Calculated properties

formula, space group, case, functional, remark, result
NbWSSe₃, P3m1, -, revTPSS, doubtful, density of states within about 0.4 eV of the Fermi level 0.401 states/eV per atom
NaHg, -, "slab cut parallel to the (001) plane, about 8 Å thick, with Ga for the outermost Hg", DFT (PBE), -, work function 3.25 eV
Ti₃PdSi₄, Pm, -, TPSS, doubtful: it includes the strain energy of another functional's geometry, formation energy -0.61 eV per atom
Co, -, "(0001) film, about 10 Å thick, with Al for the outermost Co", DFT (PBEsol), -, net magnetic moment 0.85 μB per atom
Si2GeC, P-4m2, -, rSCAN, -, volume 15.1 Å³ per atom
SbSI (antimony sulfide iodide), Pnma, "bismuth-on-antimony substitution, 1 in 8", PBE+D3(BJ), -, lattice constant a 8.430 Å; lattice constant b 4.067 Å; lattice constant c 10.13 Å; mean distance from the doped site to its 3 nearest neighbours 2.739 Å; change in volume per atom 0.456 %
BaSrHgAs₂, P3m1, "(112̄0)-oriented surface, 9.2 Å film", DFT (PBEsol), -, electron affinity 3.05 eV
ordered Ge₀.₇₅Si₀.₂₅, P4̄m2, -, HSEsol, -, calculated widest gap near the Fermi level 0.713 eV; calculated gap between filled and empty levels 0.713 eV
TiZrCN, R3m, "boron-on-nitrogen substitution (next to 6 Ti), 12.5% B", LAK, -, density of states within about 0.4 eV of the Fermi level 0.268 states/eV per atom
LiO₄Br, -, nanosheet, DFT (PBE), -, electron affinity 4.73 eV
NbWO₄, Cmmm, "(010)-oriented surface, 3.5 Å film", DFT (PBEsol), -, surface energy 1.44 J/m²
Hf₂Ti₆C₅, R3̄m, -, SevenNet-l3i5 (machine-learned potential), -, elastic constant C44 73.08 GPa; highest zone-centre vibration of the computed cell 731.0 cm⁻¹; energy of mixing from Hf8C5 and Ti8C5 in the R-3m structure 28.65 meV/atom; Poisson's ratio (Hill average) 0.282; longitudinal speed of sound in a polycrystal 6.325 km/s; transverse speed of sound in a polycrystal 3.484 km/s